Crystal & Symmetry & System & Functional & Calculated band gap [eV] \\
\hline
InGaPSb & #156 & -1% biaxial strain in the (0001) plane & PBEsol & 0.00 \\